AlN, As at the Al position (AsAl), neutral defect, directionally averaged | r2SCAN + T-matrix and Boltzmann transport (remark: this method missed its lab check) | threshold defect concentration (lowering the lattice thermal conductivity at 300 K by 10%) 2.3e+18 cm⁻³ | threshold defect concentration (lowering the lattice thermal conductivity at 300 K by 50%) 4.1e+19 cm⁻³
Rh (Fm-3m), free-standing 0.63 nm diameter [110] nanowire, 6 atoms per repeat | RPBE on rescaled r2SCAN geometries (remark: not checked against measurements) | excess energy over the bulk crystal (0 K) 1.190 eV/atom | excess energy per nominal surface area (0 K) 2.11 J/m²
Cu in place of one Si atom 0.3 Å below the Ni/Si-terminated NiSi(111) surface, axes b < a < c | BEEF-vdW on rescaled rev-vdW-DF2 geometries (remark: the same calculation in rev-vdW-DF2 missed its lab check on pure metals) | substitution energy (Cu taken from solid Cu, Si returned to solid Si) 0.88 eV | segregation energy (from the like site 4.9 Å deep, negative if this site is favored) -0.23 eV
amorphous In-Ga-Zn oxide (In:Ga:Zn = 4:2:3), In atom (with a share of the trapped electrons; neighbours O at 2.18, 2.23, 2.23, 2.24 and 2.41 Å; nearest metal Zn at 2.85 Å; 4.45 Å from the defect) at interstitial H (charge -1; as a hydroxyl; nearest metals Zn at 2.6 Å, In at 2.6 Å, In at 2.7 Å, Ga at 2.8 Å and Ga at 3.1 Å) | r2SCAN (remark: a learned potential made the glass; it may ionize in a larger cell; metals trap two of the electrons, and in HSE06 such forms are almost never as stable as charge +1) | gain of s electrons in the atom's sphere (relative to the same atom without the defect) 0.07